Simulation summary

formula; symmetry; functional; remark; result
fluorcaphite (SrCa4P3O12F); -; HSE06; -; theoretical band gap 7.48 eV
hexagonal Sn6Mn6Tm; P6/mmm, hexagonal; r2SCAN; 4f moments left out; magnetic moment per atom 0.00 μ_B/atom